Calculations on a free-standing (-111) film of 5 cation layers cut from monoclinic (P21/c) Hf0.5Zr0.5O2 (Hf and Zr in alternate planes, with 2 H2O taken up on each face per 44 Å² cell) with one-shot HSE06 on r²SCAN+rVV10 orbitals and geometries (remark: not checked against measurements) yield an energy with respect to the bulk monoclinic (P21/c) phase and isolated H2O at 0 K of 60.8 meV per cation.

With r²SCAN+rVV10, we obtain for a substrate-free ZrO2 film 8 cation layers thick, cut parallel to the (112) plane of the tetragonal P42/nmc crystal (indexed in a 3.6 × 3.6 × 5.2 Å basis, double-sided H2O adsorption, 1 per side per 37 Å² cell) (remark: not checked against measurements; it may have no barrier to the lower form; only metastable) an energy with respect to the bulk monoclinic (P21/c) phase and isolated H2O at 0 K of 322.9 meV per cation and a ΔE above the lowest-energy configuration found for the same film of 9 meV per cation.

With one-shot HSE06 on r²SCAN+rVV10 orbitals and geometries, we obtain for a free-standing (011) film of 8 cation layers cut from antipolar orthorhombic (Pbca) HfO2 (indexed on a 10.0 × 5.2 × 5.0 Å cell, with 3 H2O taken up on each face per 72 Å² cell) (remark: not checked against measurements) an energy with respect to the bulk monoclinic (P21/c) phase and isolated H2O at 0 K of 195.3 meV per cation and an energy of the parent bulk crystal relative to the bulk monoclinic (P21/c) phase of 56.9 meV per cation.